Simulation summary

crystal, symmetry, method, remark, TO phonon at Γ [cm⁻¹], measured
sellaite (magnesium fluoride), -, hybrid DFT (HSE06), the highest polar mode's, 443, -
tetragonal BiOBr, P4/nmm, DFT (LDA), the highest polar mode's, 461, -
rubidium iron molybdate, P-3m1, revPBE, the highest polar mode's, 915, -
B1 sodium fluoride, -, optB88-vdW, -, 254, zone-centre TO phonon 246 cm⁻¹ (far-infrared spectroscopy)
pyrochlore lanthanum hafnate, Fd-3m, r²SCANh, the highest polar mode's, 502, -
ZrSnS3, Pnma, HSEsol, the highest polar mode's, 347, -
zinc-blende ZnTe, -, vdW-DF2, -, 148, zone-centre TO phonon 177 cm⁻¹ (300 K)
B1 lithium chloride, -, vdW-DF-cx, -, 216, zone-centre TO phonon 191 cm⁻¹ (infrared reflectivity oscillator fit)
wulfenite (lead molybdate), -, DFT (r2SCAN), the highest polar mode's, 769, -
chalcopyrite copper indium sulfide, I-42d, r²SCAN+rVV10, the highest polar mode's, 324, -
Li3NiCoMnO6, C2, revPBE, the highest polar mode's, 554, -
tantalum(V) nitride, Cmcm, B3LYP, the highest polar mode's, 848, -